Crystal	Case	Theory	Remark	Result
silicon (100)-(2×1) with a single chlorine on each dimer atom	etch step (*Si)2(*SiCl)Si• + BCl3(g) → (*Si)2(*SiCl)SiCl + BCl2(g) (the dangling bond taking Cl from BCl3), 1.18 nm² cell	rev-vdW-DF2//r2SCAN+rVV10	not checked against measurements	adsorption energy before reaction (negative if bound) -0.31 eV; reaction energy (from the separated reactants to the separated products) 0.92 eV; reaction energy (from the separated reactants to the adsorbed products, before desorption) 0.70 eV; desorption energy of the gaseous product 0.22 eV
α-cristobalite SiO2(101) with 4.9 single silanols per nm²	reaction O-MoOCl3* + H2S → O-MoOCl2(SH)* + HCl (co-reactant's ligand exchange; following O-H* + MoOCl4 → O-MoOCl3* + HCl; the grafted Mo is bonded to one O of the surface), 1.63 nm² cell	ωB97M-V//r2SCAN+rVV10	not checked against measurements	adsorption energy before reaction (negative if bound) -0.41 eV; reaction energy (from the separated reactants to the separated products) 0.20 eV; reaction energy (from the separated reactants to the separated products, at the best site found) 0.18 eV; reaction energy (from the separated reactants to the adsorbed products, before desorption) 0.06 eV; desorption energy of the gaseous product 0.15 eV